Nb2Hf2C3 (I4/mmm) | PBEsol | elastic constant C33: 478.3 GPa | elastic constant C44: 130.0 GPa | Poisson's ratio (Hill average): 0.260 | longitudinal speed of sound in a polycrystal: 6.323 km/s | transverse speed of sound in a polycrystal: 3.602 km/s | elastic Debye temperature: 505.9 K
AgAlS2 (P3m1) | PBEsol | elastic constant C33: 197.0 GPa | elastic constant C44: 24.09 GPa | Poisson's ratio (Hill average): 0.322 | longitudinal speed of sound in a polycrystal: 5.415 km/s | transverse speed of sound in a polycrystal: 2.775 km/s | elastic Debye temperature: 353.9 K
Pt5AlP (P4/mmm) | PBEsol | elastic constant C33: 386.6 GPa | elastic constant C44: 76.55 GPa | Poisson's ratio (Hill average): 0.346 | longitudinal speed of sound in a polycrystal: 4.679 km/s | transverse speed of sound in a polycrystal: 2.269 km/s | elastic Debye temperature: 309.5 K
HfTaC2 (P4/nmm) | PBEsol | elastic constant C33: 671.5 GPa | elastic constant C44: 192.8 GPa | Poisson's ratio (Hill average): 0.199 | longitudinal speed of sound in a polycrystal: 6.540 km/s | transverse speed of sound in a polycrystal: 4.009 km/s | elastic Debye temperature: 583.3 K